{"formula": "breaking of the silicon-silicon bond in SiH2(OH)-SiH2OH (a molecular model of silicon) by liquid water", "case": "associative reaction in pure water with 3 more waters included explicitly, alternative to the lowest route found", "xc": "LC-ωPBE-D3(BJ)/SMD//B3LYP-D4", "remark": "this method missed its lab check", "Gibbs energy of activation at 25 °C taken as the largest increase from the reactants or any preceding minimum [kJ mol⁻¹]": 125.9}
{"formula": "ordered PbZr0.5Ti0.5O3", "sg": "R3m", "case": "Mo interstitial", "xc": "G0W0 from r2SCAN + r2SCAN relaxation energies", "remark": "a lower state may be missing; less sure for a partly filled d or f shell; an unsure finite-size correction; a charge may not be stable; the host's gap is unsure; not converged with the cell's size; not checked against measurements", "ε(+6/+5) − E_v [eV]": 1.74}
{"formula": "orthorhombic antipolar ZrO2 (space group No. 61, Pbca) containing silicon on 6.25% of its cation sites", "case": "epitaxial constraint: polar phase (111), biaxial strain +1%, orientation of lowest energy for this phase, 1 SQS, Zr30Si2O64", "xc": "LDA", "remark": "not checked against measurements", "shortest pseudocubic lattice parameter [Å]": 5.013, "second-longest pseudocubic lattice parameter [Å]": 5.039, "longest pseudocubic lattice parameter [Å]": 5.201}
{"formula": "reaction cyclo[CH2CH2CH2CH2CH2CH2]* → cyclo[CH2CH2CH2CH2CH2CH]* + H* on Al-terminated γ-TiAl(110)", "xc": "harmonic transition-state theory on rev-vdW-DF2", "remark": "this method missed its lab check on barriers; a lower minimum than the products' lies just after the saddle", "log10 of the reverse rate constant in s⁻¹ at 300 °C, per site at unit coverages": 2.5}